According to PBEsol + non-self-consistent spin-orbit coupling on rescaled r²SCAN geometries, a free-standing 0.63 nm thick (110) film of RhAl (space group Pm-3m) (3 atomic layers, 300 K, current along [001]) (remark: not checked against measurements) has a G_ball/W of 6.72 G₀/nm, an area-specific ballistic conductance G_bal/A of 0.826 ×10¹⁵ S/m², a ballistic conductance per area normalized to the bulk value of 1.73 and a conductivity normalised by its bulk value at the same constant τ of 1.30. At the PBEsol on rescaled r²SCAN geometries level, a free-standing 4.05 nm thick (110) film of NiAl (space group Pm-3m) (20 atomic layers, 300 K, current along [1-10]) (remark: not checked against measurements) shows a Sharvin conductance per unit width with EF shifted by -0.2 eV of 48.1 G₀/nm, a Sharvin conductance per unit width with EF shifted by -0.1 eV of 46.6 G₀/nm, a Sharvin conductance per unit width with EF shifted by +0.1 eV of 46.8 G₀/nm and a Sharvin conductance per unit width with EF shifted by +0.2 eV of 46.4 G₀/nm. According to r2SCAN, a free-standing 0.24 nm thick (111) film of Al3Sc (space group Pm-3m) (1 atomic layer, 300 K, current along [10-1]) (remark: not checked against measurements) has a G_ball/W of 2.49 G₀/nm, an area-specific ballistic conductance G_bal/A of 0.819 ×10¹⁵ S/m², a ballistic conductance per area normalized to the bulk value of 1.43 and a conductivity normalised by its bulk value at the same constant τ of 0.929. At the RPBE on rescaled r²SCAN geometries level, a free-standing 0.48 nm thick (0001) film of MoP (space group P-6m2) (3 atomic layers, both faces Mo-terminated, 300 K, current along [1-100]) (remark: not checked against measurements) shows a G_ball/W of 7.45 G₀/nm, an area-specific ballistic conductance G_bal/A of 1.20 ×10¹⁵ S/m², a ballistic conductance per area normalized to the bulk value of 2.01 and a conductivity normalised by its bulk value at the same constant τ of 1.59.